DFT results

Q: What does PBE give for C15 SrRh₂?
A: The volume is 19.4 Å³ per atom.

Q: What does HSE06 give for LuAl₃Se₆ (No. 12)?
A: The computed least direct gap is 1.77 eV.